First-principles data

crystal	symmetry	system	theory	remark	conduction band minimum below the vacuum level [eV]	experiment
ordered Hf0.6Zr0.4Se2	-	neutral hafnium-on-zirconium antisite defect in a sheet, supercell of 30 atoms	MS1	-	4.99	-
ordered Mg0.5Hg0.5S	-	(010)-oriented film, thickness ≈ 9 Å, indices referred to the ordered cell, Cd substituted for the outermost Hg	HSE06	-	4.18	-
KCdBiCl6	P312	(11-20) surface, 6.9 Å film	PBEsol	-	3.64	-
Al4NP3	#160	(11-20) surface, film 9.2 angstroms in thickness	PBEsol	-	4.47	-
GaSF	#58	freestanding sheet, 2L	r2SCAN+D3(BJ)	-	4.66	-
CdAt2	#164	freestanding sheet, 1-layer slab	HSE06+D3	-	3.55	-
Mn2CuAs2O8	P-1	(001) surface, 18.5 Å film	HSE06	-	4.49	-
Cd5SSeTe3	#8	(010) surface, film 8.9 angstroms in thickness	TM	-	3.92	-
LuSbI6	C2	sheet, 1 layer	r2SCAN+D3(BJ)	-	3.44	-
Rb2TlBr3	Immm	(100) surface, 9.5 Å film	HSE12	-	1.15	-
Cs2KCrBr6	#225	(110) surface, film 7.9 angstroms in thickness	HSE12	-	3.35	-
mercury diiodide	-	neutral mercury-site vacancy in a sheet, supercell of 24 atoms	r2SCAN+rVV10	doubtful	4.66	-
AlB2PAs2	#44	(100) surface, film 7.0 angstroms in thickness	HLE17	-	5.48	-
VNbO4	#113	(100) surface, film 4.7 angstroms in thickness	r2SCAN	-	5.01	-
Gd2S3-type yttrium sesquioxide	-	(001) surface, film 6.4 angstroms in thickness	r2SCAN	-	3.48	Y2O3 (Ia-3): electron affinity 1.84 eV
Tl2HgSe2	#55	(010) surface, film 17.1 angstroms in thickness	r2SCAN+rVV10	-	4.56	-
BeGeN2	#33	(010) surface, film 11.8 angstroms in thickness	r2SCAN	-	3.28	-
lutetium sesquitelluride	#148	(11-20) surface, film 3.7 angstroms in thickness	PBEsol	-	3.94	-
In3Ga2PSb4	#44	(100) surface, film 8.8 angstroms in thickness	HSE06	-	3.81	-
Hf2TiSiC4	#156	(11-20) surface, film 6.8 angstroms in thickness	r2SCAN	-	2.68	-
Ag3BrI2	Imm2	(010) surface, 13.5 Å film	TASK	-	3.48	-
MgY2Te4	C2/m	(010) surface, 8.5 Å film	PBEsol	-	3.97	-
Sr2CuGaO3S	P4/nmm	(100) surface, 9.6 Å film	HSE06	-	2.46	-
palladium(II) selenite	#12	freestanding sheet, 1-layer slab	HSE06	-	4.05	-